| Formula | System | Theory | Remark | Integrated spin magnetization in the atom's Voronoi volume [electrons] |
|---|---|---|---|---|
| c-silicon | silicon-boron pair (Siᵢ–B_Si), charge 0, spin 1/2, about Cs symmetry, nucleus: Si with 4 Si at 2.32 to 2.35 Å, 6.67 Å from the atom with the most spin | DD-PBE0 on HSE06 geometries | this charge is never the stable one | 0.021 |